According to DFT-r2SCAN, Ag incorporated on the Hg sublattice in triclinic HgSrAs2O7 (space group No. 2) (1 in 4) has an a of 5.767 Å, a unit-cell parameter b of 7.326 Å, a lattice parameter c of 7.539 Å, an avg. dopant–NN distance (6 neighbors) of 2.338 Å and a ΔV/V (per-atom volumes) of -0.713 %.
At the DFT-PBEsol level, monoclinic Ni3Mn2 (space group No. 12) shows an a of 4.237 Å, a unit-cell parameter b of 2.445 Å, a lattice parameter c of 10.13 Å, a D_calc of 9.135 g/cm^3, a mean nearest-neighbour distance of 2.423 Å and an average nearest-neighbor distance around Ni (CN = 12) of 2.457 Å.
At the DFT-r2SCAN level, Bi substituting for Ta in Sr2TaRuO6 (space group Fm-3m) (1 in 4) shows an a of 8.092 Å, an avg. dopant–NN distance (6 neighbors) of 2.167 Å and a ΔV/V (per-atom volumes) of 4.350 %.
According to DFT-r2SCAN, Sn incorporated on the Zn sublattice (5-fold site) in tetragonal Al2Zn2Ca (space group No. 129) (5% Sn) has an a of 4.185 Å, a lattice parameter c of 11.11 Å, an avg. dopant–NN distance (5 neighbors) of 2.760 Å and a ΔV/V (per-atom volumes) of 1.317 %.
At the DFT-r2SCAN level, Bi substituting for Mn in Cs2MnSnTe4 (space group P-1) (1 in 4) shows an a of 6.999 Å, a unit-cell parameter b of 8.496 Å, a lattice parameter c of 13.62 Å, an avg. dopant–NN distance (4 neighbors) of 3.014 Å and a ΔV/V (per-atom volumes) of 2.851 %.
At the DFT-r2SCAN level, Zn incorporated on the Zr sublattice in zircon-type ZrSiO4 (1 in 6) shows an a of 6.599 Å, a lattice parameter c of 6.034 Å, an avg. dopant–NN distance (8 neighbors) of 2.262 Å and a ΔV/V (per-atom volumes) of -0.096 %.
According to DFT-r2SCAN, Mn incorporated on the Ru sublattice in hexagonal Ru2ZrBa3O9 (space group No. 194) (1 in 4) has an a of 5.787 Å, a lattice parameter c of 14.27 Å, an avg. dopant–NN distance (6 neighbors) of 1.925 Å and a ΔV/V (per-atom volumes) of -0.512 %.
At the DFT-HSE06 level, Te incorporated on the Se sublattice in tetragonal SnAlAgSe4 (space group No. 82) (1 in 20) shows an a of 6.036 Å, a lattice parameter c of 10.78 Å, an avg. dopant–NN distance (3 neighbors) of 2.710 Å and a ΔV/V (per-atom volumes) of 1.164 %.
At the DFT-r2SCAN level, Li incorporated on the Zn sublattice in cubic ZnAu7 (space group No. 225) (1 in 4) shows an a of 8.186 Å, an avg. dopant–NN distance (12 neighbors) of 2.890 Å and a ΔV/V (per-atom volumes) of -0.021 %.
According to DFT-r2SCAN, monoclinic Al3InAsSb3 (space group No. 6) has an a of 7.527 Å, a unit-cell parameter b of 4.342 Å and a lattice parameter c of 7.549 Å.
At the DFT-r2SCAN level, triclinic ordered Ge0.125Si0.875 (space group No. 1) shows an a of 3.868 Å, a unit-cell parameter b of 8.633 Å and a lattice parameter c of 10.22 Å.
At the DFT-r2SCAN level, tetragonal BeCa2N2 (space group No. 139) shows an a of 3.552 Å and a lattice parameter c of 11.52 Å.